According to r2SCAN with semicore states, a Ga atom (bonded to 4 O at 1.82 to 1.89 Å) in amorphous InGaZnO4 of low density (5.53 g/cm³) (defect-free, quenched sample 7) (remark: such values missed their lab check; a learned potential made the glass) has a ⁷¹Ga quadrupole coupling C_Q (eQV_zz/h) of 15.0 MHz.